Formula, Space group, System, Functional, Remark, Result
Zr2Ta2MoC5, Imm2, "(010) surface, 4.5 Å film", PBEsol, -, surface energy 1.78 J/m2
InGaNAs, Pmc2_1, "C_N center, 1 out of 8", r2SCAN+D4, -, calculated gap between filled and empty levels 0.000 eV
TaMn2B4, Immm, -, PBEsol, "doubtful: the average over energy may be far from the value at the Fermi level itself, and can even change the other way", spin polarisation near the Fermi level -5.75 %
NaLaTl2I6, R3, -, Hartree-Fock, -, elastic constant C13 4.59 GPa; elastic constant C33 10.27 GPa; elastic constant C44 2.83 GPa; Poisson's ratio (Hill average) 0.329
WSeTe, C2/m, -, vdW-DF, -, density of states within about 0.2 eV of the Fermi level 0.251 states/eV per atom
CoSnPb, P4/mbm, -, r2SCAN+rVV10, -, volume 19.1 Å³/atom
Mg3LaAl8, P3, "neutral Al vacancy (site 1 of 4), 36-atom cell, from the pure elements", PBEsol, -, defect formation energy 0.67 eV
IrCoGa2, Fm-3m, "Pd substituting for Ir, 1 in 8", PBEsol, doubtful, lattice constant a 5.898 Å; mean distance from the doped site to its 8 nearest neighbours 2.559 Å; change in volume per atom 0.372 %
Sc4FeGa(001) slab, C2/c, 10.6 Å thick film, HSE06, -, density of states within about 0.2 eV of the Fermi level 0.707 states/eV per atom
double perovskite La2FeCoO6, R-3, -, HSEsol, -, calculated band gap 2.90 eV
La4Pt3AuGe8, Cm, -, PET-MAD-S 1.6 (machine-learned potential), -, volume 21.4 Å³/atom
In5Ga2Te5Se2, Cm, "Bi_In center (site 4 of 5), 1 out of 15", SOGGA, doubtful: it includes the strain energy of another functional's geometry, substitution energy 0.31 eV